crystal  symmetry  method  result  experiment
Tl3BeF5  I4/mcm  r2SCAN  mean atomic volume 17.1 Å³ per atom  -
InF3  Pnma  r2SCAN  calculated bandgap 4.12 eV  InF3 (R-3c): band gap 8.2 eV
K2MnU2S6  C2/m  r2SCAN+rVV10  nearest-neighbour Mn–S distance 2.60 Å; nearest-neighbour U–S distance 2.70 Å; nearest-neighbour K–S distance 3.16 Å  -
Y7Cu3  P6_3mc, #186  r2SCAN  Bader volume averaged over Y sites 23.5 Å^3; Bader volume averaged over Cu sites 33.7 Å^3  -
CaAl2Br8  C2/m, #12  r2SCAN+rVV10  E_hull 0.0 meV/atom; E_coh 3.50 eV/atom; mass density 3.37 g/cm3  -
Sr2NpVO6  P2_1/c, #14  r2SCAN  nearest-neighbour V–O distance 1.97 Å; nearest-neighbour Np–O distance 2.10 Å; nearest-neighbour Sr–O distance 2.54 Å  -
Cu2Se3  Fdd2, #43  r2SCAN  mean atomic volume 21.2 Å³ per atom  -
Ag3SnBr2F6  C2/m, #12  r2SCAN  mean atomic volume 17.9 Å³ per atom  -
Sr3PbSe4  Pmmm, #47  r2SCAN+rVV10  formation energy per atom -1.95 eV/atom  -
RbLi2AgBr4  I-42m  r2SCAN+rVV10  E_hull 75 meV/atom; E_coh 3.05 eV/atom; mass density 3.85 g/cm3  -
Cu3MnGa2Se6  Fdd2, #43  r2SCAN  formation energy per atom -0.57 eV/atom  -
L12 lanthanum tristannide  Pm-3m, #221  r2SCAN  5p orbital population per Sn atom (occupied states) 2.4; Sn 5p-band center vs. E_F (occupied states) -2.75 eV  -
Nb3WMo8  Immm, #71  r2SCAN  Nb 4d partial density of states at the Fermi level per eV per Nb atom 0.46; W 5d partial density of states at the Fermi level per eV per W atom 0.43; Mo 4d partial density of states at the Fermi level per eV per Mo atom 0.40  -
CsRb2MgF5  Immm, #71  HSE06  calculated bandgap 7.84 eV  -
Bi2Ta3Se6  P6_3/mcm, #193  r2SCAN+rVV10  bare Drude plasma energy 2.36 eV; energy of the lowest-lying plasmon 19.60 eV; opaque-surface solar absorptance α_sol 61 %; visible light transmittance of a 10 nm film 40 %; bandwidth of hyperbolic dispersion 0.00 eV; mean interband ε″ (800–2500 nm) 9.7  -
Na2LiCrF6  P2_1/c, #14  r2SCAN+U  E_hull 2 meV/atom; mass density 3.33 g/cm3  -